According to HISS, a Ga vacancy near the interface of SiO₂ on the polar faces of GaN (3.3 Å into the GaN from interface 1, the Ga face, (0001), of GaN against SiO2) (remark: one site in one model; the same calculation in HSE06 missed its lab check) has an ε(0/-1) − E_VBM, GaN of 1.51 eV, an ε(-1/-2) − E_VBM, GaN of 2.12 eV and an ε(-2/-3) − E_VBM, GaN of 2.69 eV.